Compound & Space group & Theory & Magnetic moment [μB/atom] \\
\hline
monoclinic Ti3NiBi & No. 11 & r2SCAN meta-GGA & 0.00 \\
Ra2SrRhO6 & Fm-3m & r2SCAN meta-GGA & 0.00 \\
monoclinic Ta2CoNi6 & No. 12 & r2SCAN meta-GGA & 0.00 \\
orthorhombic RuRh5Pt6 & No. 71 & r2SCAN meta-GGA & 0.00 \\
tetragonal Pu5Ir3 & No. 140 & r2SCAN meta-GGA & 0.00 \\
cubic NiIr7 & No. 225 & r2SCAN meta-GGA & 0.32 \\
monoclinic SrCoPoO5 & No. 15 & r2SCAN+U & 0.00 \\
monoclinic KCuPuBr6 & No. 15 & r2SCAN+U+rVV10 & 0.44 \\
tetragonal NbV2Ir3 & No. 123 & r2SCAN meta-GGA & 0.28 \\
tetragonal La3YCu2O8 & No. 99 & r2SCAN meta-GGA & 0.00 \\
rhombohedral Y3TiAl8 & No. 160 & r2SCAN meta-GGA & 0.00 \\
La3Y2 & P-3m1 & r2SCAN meta-GGA & 0.00 \\
monoclinic Ag3Cl2F3 & No. 8 & r2SCAN meta-GGA & 0.05 \\
rhombohedral GdHfN2 & No. 166 & r2SCAN meta-GGA & 0.00 \\
monoclinic Ta2Cr4C3As3 & No. 15 & r2SCAN meta-GGA & 0.00 \\
monoclinic LaMn4B4 & No. 13 & r2SCAN meta-GGA & 0.00 \\